Calculated properties

W<sub>2</sub>S<sub>3</sub>Te [Pmc2<sub>1</sub>], freestanding sheet, number of layers: 1
functional: PBE+D3(BJ)
remark: doubtful
electron affinity (EA): 3.21 eV

Sc<sub>3</sub>InN<sub>4</sub>(110) slab [P4/mmm], slab thickness = 6.8 Å
functional: r2SCAN+D3(BJ)-ATM
electron affinity (EA): 2.42 eV

AgP<sub>2</sub> (silver diphosphide) [P2<sub>1</sub>/c], (001)-oriented surface, slab thickness = 7.1 Å
functional: DFT (PBEsol)
electron affinity (EA): 5.09 eV

hübnerite (manganese tungstate), (001)-oriented surface, slab thickness = 10.0 Å
functional: HSE06 hybrid DFT
electron affinity (EA): 4.03 eV

K<sub>2</sub>Pb<sub>3</sub>C<sub>3</sub>O<sub>9</sub>F<sub>2</sub> [P6<sub>3</sub>/mmc], freestanding sheet, number of layers: 1
functional: PBE+D3(BJ)
electron affinity (EA): 1.87 eV

SnGeO<sub>4</sub>(110) slab [I4<sub>1</sub>md], slab thickness = 4.6 Å
functional: DFT-LDA
electron affinity (EA): 6.47 eV

Pb3Sn2S5 [C2/m], (010) surface, 8.4 Å film
functional: DFT (PBEsol)
electron affinity (EA): 3.48 eV

InSb (indium antimonide), (110)-oriented surface, slab thickness = 14.1 Å
functional: PBE+D3
electron affinity (EA): 4.12 eV
experiment: electron affinity = 4.59 eV (single crystal, (110) face, photoelectric threshold minus gap)